First-principles data

At the DFT-HSE06 level, Sc(Ca) in Ca2 Pt3 Rh1 Si4 [C222] (1 of 6 replaced) shows a substitutional energy of -0.4 eV.
At the DFT-r2SCAN level, Bi(Hg) in Hg1 Mg1 Te3 Zn1 [Cm] (1 of 6 replaced) (remark: doubtful: a missing or small moment may come from starting with too little spin, or none) shows a substitutional energy of 1.6 eV.
According to DFT-PBEsol, Bi(Sb) in Cs2 Sb2 Sn1 [C2/c] (1 of 12 replaced) has a substitutional energy of 0.2 eV.
At the PET-OMat-S (machine-learned potential) level, Sn(In) in Al3 In1 N2 P2 [Pm] (1 of 4 replaced) shows a substitutional energy of 0.5 eV.
According to r2SCAN+SOC, Ge(In) in In1 La3 O1 [R-3m] (1 of 7 replaced) (remark: doubtful: it includes the strain energy of another functional's geometry) has a substitutional energy of 0.2 eV.
According to DFT-r2SCAN, Ge(Ga) (site 8 of 8) in ordered GaAs0.5Sb0.5 [P1] (1 of 16 replaced) (remark: doubtful) has a substitutional energy of 1.3 eV.
At the MS0 level, Sc substituting for Ca in CaTi2O4 [Cmcm] (1 in 6) (remark: doubtful: it includes the strain energy of another functional's geometry) shows a substitutional energy of 0.6 eV.
According to DFT-PBEsol, Pt(Ni) in Co1 Fe1 Ni1 [Imm2] (1 of 9 replaced) has a substitutional energy of -0.2 eV.